Simulation summary

beta-Si$_{3}$N$_{4}$ (space group P6$_{3}$/m, hexagonal), Ge–vacancy complex (Ge$_\text{Si}$–V$_\text{N}$), most stable configuration of each charge state; DD-r²SCAN (remark: not checked against measurements); ΔV$_{rel}$ (q = -1, E$_{F}$ = E$_{V}$) 0.7 Å^3; charge-state -1 relaxation volume, Fermi level pinned to the conduction band edge -1.6 Å^3; dE_f/dε_∥ ((001) biaxial strain, tension positive, charge state -1, E$_{F}$ = E$_{VBM}$) 182 meV/%; minimum ∂E$_{form}$/∂ε over orientations, uniaxial tension along [100] with lateral relaxation, charge state -1, Fermi level at E$_{v}$ 0 meV/%; upper limit over orientations of the formation energy vs. tensile strain slope, uniaxial stress along [100], charge -1, Fermi energy at the valence band edge 110 meV/%
4H-SiC, Sc–F complex (Sc$_\text{Si}$–F$_\text{i}$), most stable configuration of each charge state; HSE (remark: not checked against measurements); relaxation volume of the defect with charge 0 19.6 Å^3; biaxial strain coefficient of the formation energy, (001) plane, tensile strain positive, charge state q = 0 -421 meV/%; strain sensitivity of the defect formation energy under [100] uniaxial tensile stress, signed minimum over orientations (q = 0) -167 meV/%; highest slope of formation energy vs. tensile strain among defect orientations, uniaxial stress along [100], charge 0 -166 meV/%
InP, Si–vacancy complex (Si$_\text{In}$–V$_\text{P}$), most stable configuration of each charge state; DD-r²SCAN; relaxation volume of the defect with charge 0 -26.5 Å^3; (dE_f/dε_∥)_min over orientations, (001) biaxial strain, tension positive, q = 0 72 meV/%; biaxial strain coefficient of the defect formation energy ((001) plane, tensile positive), highest value over all orientations, charge state 0 177 meV/%; strain sensitivity of the defect formation energy under [110] uniaxial tensile stress, signed minimum over orientations (q = 0) -5 meV/%; highest slope of formation energy vs. tensile strain among defect orientations, uniaxial stress along [110], charge 0 159 meV/%
rutile SnO$_{2}$, Al–Sb complex (Al$_\text{Sn}$–Sb$_\text{Sn}$), most stable configuration of each charge state; r²SCAN (remark: not checked against measurements); relaxation volume of the defect with charge 0 -10.7 Å^3; biaxial strain coefficient of the formation energy, (001) plane, tensile strain positive, charge state q = 0 123 meV/%; formation energy change per unit tensile strain under [100] uniaxial stress, defect charge 0 25 meV/%
Au, Mg–vacancy complex (Mg$_\text{Au}$–V$_\text{Au}$), most stable configuration on the diffusion path; GGA-PBEsol (remark: a rival form or path lies close; this method missed its lab check); defect relaxation volume -7.4 Å^3
AlN, Y–Zn complex (Y$_\text{Al}$–Zn$_\text{Al}$), most stable configuration of each charge state; HSE (remark: not checked against measurements); ΔV$_{rel}$ (q = -1, E$_{F}$ = E$_{V}$) 16.5 Å^3; charge-state -1 relaxation volume, Fermi level pinned to the conduction band edge 9.5 Å^3; dE_f/dε_∥ ((001) biaxial strain, tension positive, charge state -1, E$_{F}$ = E$_{VBM}$) -484 meV/%; minimum ∂E$_{form}$/∂ε over orientations, uniaxial tension along [100] with lateral relaxation, charge state -1, Fermi level at E$_{v}$ -174 meV/%; upper limit over orientations of the formation energy vs. tensile strain slope, uniaxial stress along [100], charge -1, Fermi energy at the valence band edge -168 meV/%
GaN, Mn–H complex (Mn$_\text{Ga}$–H$_\text{i}$), most stable configuration of each charge state; HSE (remark: not checked against measurements); ΔV$_{rel}$ (q = +1, E$_{F}$ = E$_{V}$) 7.4 Å^3; charge-state +1 relaxation volume, Fermi level pinned to the conduction band edge 13.5 Å^3; dE_f/dε_∥ ((001) biaxial strain, tension positive, charge state +1, E$_{F}$ = E$_{VBM}$) -122 meV/%; minimum ∂E$_{form}$/∂ε over orientations, uniaxial tension along [100] with lateral relaxation, charge state +1, Fermi level at E$_{v}$ -88 meV/%; upper limit over orientations of the formation energy vs. tensile strain slope, uniaxial stress along [100], charge +1, Fermi energy at the valence band edge -18 meV/%
HfZrO$_{4}$ (space group Pc, monoclinic), C–W complex (C$_\text{O}$–W$_\text{Hf}$), chemically ordered alloy, most stable configuration at every charge state; HSE (remark: not checked against measurements); relaxation volume of the defect with charge 0 -0.4 Å^3; biaxial strain coefficient of the formation energy, (001) plane, tensile strain positive, charge state q = 0 0 meV/%; formation energy change per unit tensile strain under [100] uniaxial stress, defect charge 0 -8 meV/%
Ni$_{3}$Si (space group Pm-3m, cubic), vacancy-mediated Ni self-diffusion, native-atom diffusion, not impurity diffusion; r²SCAN; ΔV$_{rel}$ (ground state) -3.3 Å^3; saddle-point relaxation volume -1.1 Å^3
β-Ga$_{2}$O$_{3}$, Mg–S complex (Mg$_\text{Ga}$–S$_\text{O}$), most stable configuration of each charge state; DD-r²SCAN (remark: not checked against measurements); ΔV$_{rel}$ (q = +1, E$_{F}$ = E$_{V}$) 12.1 Å^3; charge-state +1 relaxation volume, Fermi level pinned to the conduction band edge 19.3 Å^3; dE_f/dε_∥ ((001) biaxial strain, tension positive, charge state +1, E$_{F}$ = E$_{VBM}$) -138 meV/%; slope of defect formation energy vs. tensile strain, uniaxial stress along [100], charge +1, Fermi level at the valence band edge 14 meV/%
alpha-quartz SiO2 (space group P3221), P on Si's site next to Sn on Si's site, in its lowest form at each charge; HSE (remark: not checked against measurements); relaxation volume of the defect with charge 0 16.2 Å^3
ZrSiO4 (space group I41/amd), P on Si's site next to a vacancy of Zr, in its lowest form at each charge; DD-r²SCAN (remark: not checked against measurements); ΔV$_{rel}$ (q = -3, E$_{F}$ = E$_{V}$) 7.9 Å^3; charge-state -3 relaxation volume, Fermi level pinned to the conduction band edge -5.0 Å^3; dE_f/dε_∥ ((001) biaxial strain, tension positive, charge state -3, E$_{F}$ = E$_{VBM}$) -132 meV/%; minimum ∂E$_{form}$/∂ε over orientations, uniaxial tension along [100] with lateral relaxation, charge state -3, Fermi level at E$_{v}$ -84 meV/%; upper limit over orientations of the formation energy vs. tensile strain slope, uniaxial stress along [100], charge -3, Fermi energy at the valence band edge -41 meV/%
bixbyite In$_{2}$O$_{3}$ (space group Ia-3, cubic), Mo–vacancy complex (Mo$_\text{In}$–V$_\text{In}$), most stable configuration of each charge state; r²SCAN (remark: not checked against measurements); relaxation volume of the defect with charge 0 -0.8 Å^3; (dE_f/dε_∥)_min over orientations, (001) biaxial strain, tension positive, q = 0 -33 meV/%; biaxial strain coefficient of the defect formation energy ((001) plane, tensile positive), highest value over all orientations, charge state 0 31 meV/%; strain sensitivity of the defect formation energy under [110] uniaxial tensile stress, signed minimum over orientations (q = 0) -21 meV/%; highest slope of formation energy vs. tensile strain among defect orientations, uniaxial stress along [110], charge 0 32 meV/%
HfB$_{2}$ (space group P6/mmm, hexagonal), interstitial Cl, energetically preferred site, Cl with 2 neighboring B; r²SCAN (remark: rough, from a coarse k-mesh); defect relaxation volume 23.9 Å^3
alpha-Al$_{2}$O$_{3}$, La–Y complex (La$_\text{Al}$–Y$_\text{Al}$), most stable configuration of each charge state; HSE (remark: not checked against measurements); ΔV$_{rel}$ (q = +2, E$_{F}$ = E$_{V}$) 31.1 Å^3; charge-state +2 relaxation volume, Fermi level pinned to the conduction band edge 47.5 Å^3
Si, Se–Cl complex (Se$_\text{Si}$–Cl$_\text{i}$), most stable configuration of each charge state; r²SCAN; ΔV$_{rel}$ (q = +1, E$_{F}$ = E$_{V}$) 24.1 Å^3; charge-state +1 relaxation volume, Fermi level pinned to the conduction band edge 21.3 Å^3; (dE_f/dε_∥)_min over orientations, (001) biaxial strain, tension positive, q = +1, E$_{F}$ = E$_{VBM}$ -205 meV/%; biaxial strain coefficient of the defect formation energy ((001) plane, tensile positive), highest value over all orientations, charge state +1, Fermi energy at the valence-band edge -175 meV/%; minimum ∂E$_{form}$/∂ε over orientations, uniaxial tension along [110] with lateral relaxation, charge state +1, Fermi level at E$_{v}$ -210 meV/%; upper limit over orientations of the formation energy vs. tensile strain slope, uniaxial stress along [110], charge +1, Fermi energy at the valence band edge 18 meV/%
monoclinic HfO$_{2}$, Sn–Sn complex (Sn$_\text{Hf}$–Sn$_\text{Hf}$), most stable configuration of each charge state; HSEsol (remark: not checked against measurements); ΔV$_{rel}$ (q = -2, E$_{F}$ = E$_{V}$) 19.2 Å^3; charge-state -2 relaxation volume, Fermi level pinned to the conduction band edge 15.6 Å^3; dE_f/dε_∥ ((001) biaxial strain, tension positive, charge state -2, E$_{F}$ = E$_{VBM}$) -243 meV/%; slope of defect formation energy vs. tensile strain, uniaxial stress along [100], charge -2, Fermi level at the valence band edge -199 meV/%
ZnO, Zn-site Pb, most stable configuration of each charge state; DD-r²SCAN (remark: not checked against measurements); ΔV$_{rel}$ (q = +1, E$_{F}$ = E$_{V}$) 13.5 Å^3; charge-state +1 relaxation volume, Fermi level pinned to the conduction band edge 16.0 Å^3; dE_f/dε_∥ ((001) biaxial strain, tension positive, charge state +1, E$_{F}$ = E$_{VBM}$) -146 meV/%; slope of defect formation energy vs. tensile strain, uniaxial stress along [100], charge +1, Fermi level at the valence band edge -40 meV/%
GaAs, Ga-site Ni, most stable configuration of each charge state; r²SCAN; ΔV$_{rel}$ (q = -2, E$_{F}$ = E$_{V}$) -5.6 Å^3; charge-state -2 relaxation volume, Fermi level pinned to the conduction band edge -41.1 Å^3; dE_f/dε_∥ ((001) biaxial strain, tension positive, charge state -2, E$_{F}$ = E$_{VBM}$) 29 meV/%; minimum ∂E$_{form}$/∂ε over orientations, uniaxial tension along [110] with lateral relaxation, charge state -2, Fermi level at E$_{v}$ 0 meV/%; upper limit over orientations of the formation energy vs. tensile strain slope, uniaxial stress along [110], charge -2, Fermi energy at the valence band edge 29 meV/%
rutile GeO2 (space group P42/mnm), Pt on Ge's site, in its lowest form at each charge; DD-r²SCAN (remark: not checked against measurements); relaxation volume of the defect with charge 0 4.8 Å^3; biaxial strain coefficient of the formation energy, (001) plane, tensile strain positive, charge state q = 0 -55 meV/%; formation energy change per unit tensile strain under [100] uniaxial stress, defect charge 0 -14 meV/%
Al$_{3}$Li (space group Pm-3m, cubic), rearranged defect that began as N on Al's site; r²SCAN (remark: a host atom left its site as it relaxed; another form has nearly the same energy); point-defect relaxation volume from a 216-site supercell calculation -1.7 Å^3; separation between the defect atom and its nearest Al neighbour 1.92 Å; N distance from the center of its starting site 2.10 Å; Q$_{Bader}$(N), defect atom -2.62 e
CuAu-I ordered InGaAs$_{2}$ (space group P-4m2, tetragonal), Se–vacancy complex (Se$_\text{As}$–V$_\text{As}$), ordered alloy, lowest-energy configuration along the migration path; r²SCAN (remark: the pair may not be bound; a rival form or path lies close; not checked against measurements); ΔV$_{rel}$ (q = +2, E$_{F}$ = E$_{V}$) -2.9 Å^3; charge-state +2 relaxation volume, Fermi level pinned to the conduction band edge 27.8 Å^3
A-La$_{2}$O$_{3}$, Hf–O complex (Hf$_\text{La}$–O$_\text{i}$), most stable configuration of each charge state; HSE (remark: not checked against measurements); ΔV$_{rel}$ (q = -1, E$_{F}$ = E$_{V}$) 7.6 Å^3; charge-state -1 relaxation volume, Fermi level pinned to the conduction band edge 6.8 Å^3; dE_f/dε_∥ ((001) biaxial strain, tension positive, charge state -1, E$_{F}$ = E$_{VBM}$) 65 meV/%; slope of defect formation energy vs. tensile strain, uniaxial stress along [100], charge -1, Fermi level at the valence band edge 11 meV/%
diamond-cubic Ge (space group Fd-3m), Ir on Ge's site, in its lowest form at each charge; r²SCAN; relaxation volume of the defect with charge 0 -2.7 Å^3; (dE_f/dε_∥)_min over orientations, (001) biaxial strain, tension positive, q = 0 -17 meV/%; biaxial strain coefficient of the defect formation energy ((001) plane, tensile positive), highest value over all orientations, charge state 0 32 meV/%; strain sensitivity of the defect formation energy under [110] uniaxial tensile stress, signed minimum over orientations (q = 0) -46 meV/%; highest slope of formation energy vs. tensile strain among defect orientations, uniaxial stress along [110], charge 0 29 meV/%
zinc blende BN, interstitial As, most stable configuration on the diffusion path; GGA-PBEsol (remark: a rival form or path lies close; not checked against measurements); ΔV$_{rel}$ (q = -1, E$_{F}$ = E$_{V}$) 23.8 Å^3; charge-state -1 relaxation volume, Fermi level pinned to the conduction band edge 23.3 Å^3
sinoite (Si$_{2}$N$_{2}$O), interstitial Ag, most stable configuration on the diffusion path; HSE (remark: not checked against measurements); relaxation volume of the defect with charge 0 9.9 Å^3
ZnTe, P–vacancy complex (P$_\text{Te}$–V$_\text{Te}$), most stable configuration of each charge state; DD-r²SCAN (remark: not checked against measurements); ΔV$_{rel}$ (q = +1, E$_{F}$ = E$_{V}$) 5.5 Å^3; charge-state +1 relaxation volume, Fermi level pinned to the conduction band edge 22.4 Å^3; (dE_f/dε_∥)_min over orientations, (001) biaxial strain, tension positive, q = +1, E$_{F}$ = E$_{VBM}$ -25 meV/%; biaxial strain coefficient of the defect formation energy ((001) plane, tensile positive), highest value over all orientations, charge state +1, Fermi energy at the valence-band edge -11 meV/%; minimum ∂E$_{form}$/∂ε over orientations, uniaxial tension along [110] with lateral relaxation, charge state +1, Fermi level at E$_{v}$ -19 meV/%; upper limit over orientations of the formation energy vs. tensile strain slope, uniaxial stress along [110], charge +1, Fermi energy at the valence band edge -6 meV/%
ZrSi$_{2}$ (space group Cmcm, orthorhombic), S interstitial migration, kick-out ground state S_Si, highest-energy saddle point along [100], nearest neighbours of S: 4 Si, 3 Zr, Si host atoms displaced from lattice positions; r²SCAN (remark: rough, from a coarse k-mesh); defect relaxation volume 20.7 Å^3
PtAl$_{2}$ (space group Fm-3m, cubic), N at a vacancy of Pt near Pt on Al's site; r²SCAN; point-defect relaxation volume from a 192-site supercell calculation -9.8 Å^3; separation between the defect atom and its nearest Al neighbour 1.93 Å; Q$_{Bader}$(N), defect atom -2.43 e
monoclinic ZrO2 (space group P21/c), Sc on Zr's site next to Sc on Zr's site, in its lowest form at each charge; r²SCAN (remark: not checked against measurements); relaxation volume of the defect with charge 0 -1.4 Å^3; biaxial strain coefficient of the formation energy, (001) plane, tensile strain positive, charge state q = 0 -1 meV/%; formation energy change per unit tensile strain under [100] uniaxial stress, defect charge 0 -15 meV/%
rhombohedral LaAlO$_{3}$, Al-site Ni, most stable configuration of each charge state; r²SCAN (remark: rough, as the host's stress is far from linear; not checked against measurements); ΔV$_{rel}$ (q = +1, E$_{F}$ = E$_{V}$) -0.4 Å^3; charge-state +1 relaxation volume, Fermi level pinned to the conduction band edge -1.4 Å^3; dE_f/dε_∥ ((001) biaxial strain, tension positive, charge state +1, E$_{F}$ = E$_{VBM}$) 0 meV/%; slope of defect formation energy vs. tensile strain, uniaxial stress along [100], charge +1, Fermi level at the valence band edge 0 meV/%
OsAl (space group Pm-3m, cubic), Ar interstitial migration, Ar adjacent to 3 Os and 2 Al at the highest saddle of the three-dimensional diffusion path, with host Os shifted out of lattice positions; r²SCAN (remark: rough, from a coarse k-mesh); defect relaxation volume 25.3 Å^3